Calculated properties

* vitreous Y$_{2}$Si$_{2}$O$_{7}$, one Kr atom, at one cell's bottleneck, in a ring of 2 Y, 5 Si and 7 O atoms, centred 1.41 Å from the nearest atom of the undisturbed glass, closest contact Kr to O 2.57 Å: r²SCAN+rVV10 (remark: not checked against measurements; a learned potential made the glass; bonds of the glass change; a lower path may be missing) barrier to permeation (highest point of the easiest path through the glass, relative to the free gas) 3.96 eV, barrier to diffusion (highest point of the easiest path through the glass, relative to the lowest site) 3.13 eV, zero-point correction to the barrier to permeation 0.02 eV
* vitreous Ta$_{2}$O$_{5}$, one Ne atom, at one cell's bottleneck, in a ring of 5 Ta and 5 O atoms, centred 1.79 Å from the nearest atom of the undisturbed glass, closest contact Ne to O 2.19 Å: PBE0-D3(BJ) on r²SCAN+rVV10 geometries (remark: not checked against measurements; a learned potential made the glass) barrier to permeation (highest point of the easiest path through the glass, relative to the free gas) 2.18 eV, barrier to diffusion (highest point of the easiest path through the glass, relative to the lowest site) 2.03 eV
* amorphous CaMgSi2O6, one Ar atom: r²SCAN on r²SCAN+rVV10 geometries (remark: not checked against measurements; a learned potential made the glass; in some cells a lower path may be missing, or the top is approximate, as no saddle converged) barrier to permeation (highest point of the easiest path through the glass, relative to the free gas, median over 5 cells) 2.66 eV, barrier to diffusion (highest point of the easiest path through the glass, relative to the lowest site, median over 5 cells) 2.61 eV
* amorphous GeS2, one Ne atom, at one cell's bottleneck, in a ring of 9 Ge and 8 S atoms, centred 2.4 Å from the nearest atom of the undisturbed glass, closest contact Ne to S 2.84 Å: r²SCAN+rVV10 (remark: not checked against measurements; a learned potential made the glass; the top is approximate, as no saddle converged) barrier to permeation (highest point of the easiest path through the glass, relative to the free gas) 0.25 eV, zero-point correction to the barrier to permeation 0.02 eV
* amorphous As2Se3, one H2 molecule, at one cell's bottleneck, centred 2.2 Å from the nearest atom of the undisturbed glass, closest contact H to Se 2.59 Å: r²SCAN on r²SCAN+rVV10 geometries (remark: not checked against measurements; a learned potential made the glass; a lower path may be missing) barrier to permeation (highest point of the easiest path through the glass, relative to the free gas) 0.63 eV, barrier to diffusion (highest point of the easiest path through the glass, relative to the lowest site) 0.61 eV
* vitreous Si$_{4}$O$_{5}$N$_{2}$, one Xe atom, at one cell's bottleneck, in a ring of 8 Si, 1 N and 7 O atoms, centred 1.84 Å from the nearest atom of the undisturbed glass, closest contact Xe to O 2.61 Å: r²SCAN on r²SCAN+rVV10 geometries (remark: not checked against measurements; a learned potential made the glass) barrier to permeation (highest point of the easiest path through the glass, relative to the free gas) 5.44 eV, barrier to diffusion (highest point of the easiest path through the glass, relative to the lowest site) 4.75 eV
* amorphous ZrO2, one triplet O2 molecule, at one cell's bottleneck, in a ring of 5 Zr and 5 O atoms, centred 1.09 Å from the nearest atom of the undisturbed glass, closest contact O to O 2.15 Å: rev-vdW-DF2 on r²SCAN+rVV10 geometries (remark: not checked against measurements; a learned potential made the glass; bonds of the glass change; the search can miss sites where the gas takes an electron or reacts; for the intact gas, which may also react with the glass; the gas is partly an ion, which semilocal DFT favours; some of the gas's spin passes to the glass; one of the path's saddles is unconfirmed, so the barrier may be too low; a lower path may be missing) barrier to permeation (highest point of the easiest path through the glass, relative to the free gas) 5.04 eV, barrier to diffusion (highest point of the easiest path through the glass, relative to the lowest site) 4.34 eV
* fluorinated silicate glass (SiOF) containing 7 at.% F (Si$_{36}$F$_{8}$O$_{68}$ cell), one Kr atom, at one cell's bottleneck, in a ring of 10 Si and 10 O atoms, centred 1.65 Å from the nearest atom of the undisturbed glass, closest contact Kr to F 2.71 Å: PBE0-D3(BJ) on r²SCAN+rVV10 geometries (remark: not checked against measurements; the glass is a bond-switching model) barrier to permeation (highest point of the easiest path through the glass, relative to the free gas) 1.41 eV, barrier to diffusion (highest point of the easiest path through the glass, relative to the lowest site) 1.67 eV
* amorphous Si$_{44}$O$_{66}$ (SiOₓ, x = 1.5), one He atom, at one cell's bottleneck, in a ring of 10 Si and 9 O atoms, centred 2.55 Å from the nearest atom of the undisturbed glass, closest contact He to O 2.58 Å: r²SCAN on r²SCAN+rVV10 geometries (remark: not checked against measurements; the glass is a bond-switching model) barrier to permeation (highest point of the easiest path through the glass, relative to the free gas) 0.07 eV, barrier to diffusion (highest point of the easiest path through the glass, relative to the lowest site) 0.07 eV